| crystal | system | functional | remark | reactive adsorption energy from the gas (negative if exothermic) [eV] |
|---|---|---|---|---|
| SiH3(NiPr2) adsorption on Si(100)-2×1 with a single F on each atom of every dimer | coverage 0.85 per nm², reacted: split into SiC6H16NF (with F from the surface, unbound) and H (on Si), 1 Si-H bond opened | rev-vdW-DF2//r²SCAN+rVV10 | not checked against measurements; other products may be lower | -1.15 |